{"formula": "Na2Mn3O7", "sg": "P-1", "xc": "r²SCAN+U", "remark": "the magnetic order is undecided", "maximum local magnetic moment [μ_B]": 2.60, "magnetization [T]": 0.76, "FM stabilisation energy against the most favourable competing order [meV per magnetic atom]": 0.0}
{"formula": "MnRh3", "sg": "Pm-3m", "xc": "revTPSS", "ρ [g/cm^3]": 11.35, "density of states at the Fermi level [per eV per atom]": 1.09}